DFT results

According to HSE, La24V7BO48 (Pm) has a formation energy of -3.33 eV/atom.
According to r²SCAN+U, Ba4Cu3O6(O2) (R3m, rhombohedral) has a formation energy of -1.91 eV/atom.
According to r²SCAN+rVV10, Sc7MoBr12 (R-3, rhombohedral) has a formation energy of -1.53 eV/atom.
At the r²SCAN level, T-phase Mg8Zn9Al3 shows a formation energy of -0.13 eV/atom.
At the HSEsol level, MgHfF6 (Fm-3m, cubic) shows a formation energy of -3.90 eV/atom.
According to r²SCAN, Ba32Y15AgO48F16 (Cm, monoclinic) has a formation energy of -3.40 eV/atom.
According to r²SCAN, BaSr4Si2Se4 (P2_1/m, monoclinic) has a formation energy of -1.81 eV/atom.
At the r²SCAN level, TlIr2O4 (Pmmn, orthorhombic) (no spin) shows a formation energy of -0.73 eV/atom.
According to r²SCAN+rVV10, BaZn3O4 (R-3m, rhombohedral) has a formation energy of -1.88 eV/atom.
According to r²SCAN, ζ-Cu10Sb3 has a formation energy of 0.09 eV/atom.
At the r²SCAN+rVV10 level, BiAlO3 (P2_1/c, monoclinic) shows a formation energy of -2.29 eV/atom.
At the r²SCAN level, tau-manganese aluminum (P4/mmm, tetragonal) shows a formation energy of -0.32 eV/atom. Experimentally, MnAl (phase not stated) has a formation enthalpy of -43.4 kJ/mol, or -0.225 eV/atom.
According to r²SCAN, BaTa10Ru8 (P4/mmm) has a formation energy of -0.22 eV/atom.
According to r²SCAN+rVV10, Al4Sb2Te2Se (Cc, monoclinic) has a formation energy of -0.47 eV/atom.
According to r²SCAN, Ru3Rh (R-3m, rhombohedral) has a formation energy of 0.00 eV/atom.
At the r²SCAN level, Sc2Ge2Te5 (P-3m1, trigonal) shows a formation energy of -0.75 eV/atom.